The model's 39 Si atoms bonded to four O in the amorphous SiO2 in a stack of SnO2(101) (rutile) with an amorphous SiO2 overlayer was studied in PBEsol on HSE06 geometries (remark: atoms' shifts narrowly missed their lab check; one small model of the interface; the frozen core made Si's shifts 12% too large in test molecules), where its mean initial-state Si 2p binding-energy shift (relative to the mean line inside the amorphous SiO2) equals 0.03 eV, its lowest initial-state Si 2p binding-energy shift (relative to the mean line inside the amorphous SiO2) equals -0.47 eV and its highest initial-state Si 2p binding-energy shift (relative to the mean line inside the amorphous SiO2) equals 0.59 eV.